Computed values

a free-standing (101) film of 8 cation layers cut from polar orthorhombic (Pca21) Hf0.5Zr0.5O2, polar axis c, Hf and Zr in alternate planes, at -3% biaxial strain, bare; r2SCAN+rVV10 (remark: not checked against measurements; it may have no barrier to the lower form; only metastable); polar displacement at the film centre normalised to bulk, projected on the bulk polarisation direction 61 %; mid-film cation–anion polar displacement (in-plane magnitude) 0.205 Å; relative cation–anion displacement at the centre of the film (positive for cations shifted towards the positive surface) 0.064 Å